Simulation summary

TPSS gives TaV₂Ni in Ama2 (remark: doubtful: it includes the strain energy of another functional's geometry) an enthalpy of mixing ΔH_mix from the Pm3̄n end members Ta₃Ni and V₃Ni of 31.57 meV atom⁻¹.